compound, space group, functional, remark, cell parameter a [Å]
monoclinic Ge4NiPd2Zr, Pm, DFT-PBEsol, doubtful, 5.479